DFT results

r2SCAN gives interstitial H (charge +1) in amorphous In-Zn oxide (In:Zn = 1:1) (remark: not checked against measurements; a learned potential made the glass; without the cell's charged background, about 0.2 eV higher per unit of positive charge; with the core hole its sign may differ; some sites aren't minima in HSE06; some sites include a lasting rearrangement of the glass) an initial-state O 1s binding-energy shift (averaged over the O other than a hydroxyl's within 4 Å of the defect, relative to the same atoms without it, mean over 28 sites) of 0.07 eV, an initial-state O 1s binding-energy shift (averaged over the O other than a hydroxyl's within 4 Å of the defect, relative to the same atoms without it, lowest of 28 sites) of -0.03 eV and an initial-state O 1s binding-energy shift (averaged over the O other than a hydroxyl's within 4 Å of the defect, relative to the same atoms without it, highest of 28 sites) of 0.21 eV.
r2SCAN predicts that an O atom (bonded to 2 Ga and 1 Zn; 2.39 Å from the defect) at an O vacancy with one H 2.2 Å away (charge -1; as H on metal; the missing O was bonded to 2 Ga and 1 Zn; the metals nearest to the vacant site are Ga at 1.4 Å, Ga at 1.6 Å, Zn at 2.4 Å, Ga at 2.7 Å and Zn at 3.1 Å) in amorphous Ga-Zn oxide (Ga:Zn = 5:1) (remark: not checked against measurements; a learned potential made the glass; metals trap two of the electrons; without the cell's charged background, about 0.2 eV higher per unit of positive charge; with the core hole its sign may differ) has an initial-state O 1s binding-energy shift (relative to its element's mean in the defect-free film) of -0.10 eV and an initial-state O 1s binding-energy shift (relative to the same atom without the defect) of -0.11 eV.
r2SCAN predicts that an O atom (neighbours Ga at 1.89 Å (which has 4 O), Ga at 1.89 Å (4 O), In at 2.21 Å (5 O); 2.49 Å from the defect) at interstitial H (charge -1; as H on metal; nearest metals In at 1.7 Å, Ga at 2.4 Å, Ga at 2.9 Å, In at 2.9 Å and In at 3.2 Å) in amorphous mixed oxide of indium, gallium and zinc in the atomic proportions 3:1:1 (remark: not checked against measurements; a learned potential made the glass; usually not the lowest form at this charge; without the cell's charged background, about 0.2 eV higher per unit of positive charge; with the core hole its sign may differ) has an initial-state O 1s binding-energy shift (relative to its element's mean in the defect-free film) of 0.11 eV and an initial-state O 1s binding-energy shift (relative to the same atom without the defect) of 0.46 eV.
r2SCAN gives an O atom (bonded to 2 In and 1 Zn; 3.59 Å from the defect) at an O vacancy with one H 4.4 Å away (charge -1; as H on metal; the missing O was bonded to 2 In and 2 Zn; the metals nearest to the vacant site are In at 1.8 Å, In at 2.0 Å, Zn at 2.2 Å, Zn at 3.2 Å and In at 3.5 Å) in amorphous In-Zn oxide (In:Zn = 2:1) (remark: not checked against measurements; a learned potential made the glass; the structure isn't a minimum in HSE06; it may ionize in a larger cell; metals trap two of the electrons, and in HSE06 such forms are almost never as stable as charge +1; without the cell's charged background, about 0.2 eV higher per unit of positive charge; with the core hole its sign may differ) an initial-state O 1s binding-energy shift (relative to its element's mean in the defect-free film) of -0.21 eV and an initial-state O 1s binding-energy shift (relative to the same atom without the defect) of -0.09 eV.
r2SCAN gives an O atom (of a hydroxyl; neighbours Ga at 2.02 Å (which has 6 O), Zn at 2.08 Å (4 O); H at 0.987 Å; 0.99 Å from the defect) at interstitial H (charge +1; as a hydroxyl; nearest metals Zn at 2.3 Å, Ga at 2.5 Å, Ga at 2.6 Å, In at 2.6 Å and In at 2.9 Å) in amorphous In-Ga-Zn oxide (In:Ga:Zn = 2:1:3) (remark: not checked against measurements; a learned potential made the glass; without the cell's charged background, about 0.2 eV higher per unit of positive charge; with the core hole its sign may differ) an initial-state O 1s binding-energy shift (relative to its element's mean in the defect-free film) of 0.63 eV and an initial-state O 1s binding-energy shift (relative to the same atom without the defect) of 1.20 eV.
r2SCAN predicts that an O atom (neighbours Zn at 1.92 Å (which has 4 O), In at 2.08 Å (4 O), In at 2.15 Å (5 O), Zn at 2.19 Å (5 O); 3.19 Å from the defect) at interstitial H (charge -1; as H on metal; nearest metals In at 1.8 Å, Zn at 1.9 Å, Zn at 2.1 Å, In at 2.9 Å and In at 2.9 Å) in amorphous In-Zn oxide (In:Zn = 1:2) (remark: not checked against measurements; a learned potential made the glass; usually not the lowest form at this charge; without the cell's charged background, about 0.2 eV higher per unit of positive charge; with the core hole its sign may differ) has an initial-state O 1s binding-energy shift (relative to its element's mean in the defect-free film) of -0.10 eV and an initial-state O 1s binding-energy shift (relative to the same atom without the defect) of -0.51 eV.
r2SCAN predicts that an O atom (bonded to 3 In and 1 Zn; 3.11 Å from the defect) at an O vacancy (charge 0; the missing O was bonded to 3 In; nearest metals In at 1.6 Å, In at 1.9 Å, In at 2.1 Å, In at 3.6 Å and In at 3.6 Å) in In-Zn-O in the amorphous phase (In:Zn at. ratio 5:1) (remark: not checked against measurements; a learned potential made the glass; with the core hole its sign may differ) has an initial-state O 1s binding-energy shift (relative to its element's mean in the defect-free film) of 0.30 eV and an initial-state O 1s binding-energy shift (relative to the same atom without the defect) of 0.18 eV.
r2SCAN predicts that an O atom (bonded to 2 In and 2 Ga; 3.41 Å from the defect) at an O vacancy holding one H (charge -1; as H on metal; the missing O was bonded to 1 In and 2 Ga; nearest metals In at 1.7 Å, Ga at 1.9 Å, Ga at 2.4 Å, In at 3.2 Å and Ga at 3.4 Å) in amorphous In-Ga oxide (In:Ga = 2:1) (remark: not checked against measurements; a learned potential made the glass; it may ionize in a larger cell; metals trap two of the electrons, and in HSE06 such forms are almost never as stable as charge +1; without the cell's charged background, about 0.2 eV higher per unit of positive charge; with the core hole its sign may differ) has an initial-state O 1s binding-energy shift (relative to its element's mean in the defect-free film) of -0.38 eV and an initial-state O 1s binding-energy shift (relative to the same atom without the defect) of -0.26 eV.